Computed values

Task: estimate the DFT-HSE06 result for the (10-10) face of MnY6Si2S14 (P3) (top layer S, then S and Y, from the bulk band edges).
Answer: VBM depth below vacuum 6.20 eV